Computed values

| formula | symmetry | case | theory | remark | vertical PL energy, conduction band electron captured by the defect at q = +4 [eV] | vertical absorption energy for exciting an electron from the defect at charge +3 to the conduction band [eV] |
|---|---|---|---|---|---|---|
| monoclinic HfO2 | P21/c | interstitial Mo, net spin 2 μB at charge +4 and 1 μB at charge +3 | DD-r2SCAN | the spin is unsure; an unsure charge correction; such values missed their lab check | 3.27 | 5.02 |